First-principles data

Calculations on tetragonal SrCd(O₂)₂ in I4₁/a, no. 88 with HSE06 yield a volume of 13.5 Å³ per atom. Calculations on orthorhombic CsNaBiSb in P2₁2₁2₁, no. 19 with r2SCAN+rVV10 yield a net magnetic moment of 0.00 μB per atom. With B3LYP, we obtain for tetragonal Mn₂VO₆ in P4₂/mnm, no. 136 a volume of 9.5 Å³ per atom. Calculations on hexagonal Li₄FePt₅ in P-6m2, no. 187 with r²SCAN yield a density of 12.79 g/cm³, an energy above competing phases of 55 meV/atom, a cohesive energy of 4.46 eV/atom and a states at Fermi level of 0.38 per eV per atom.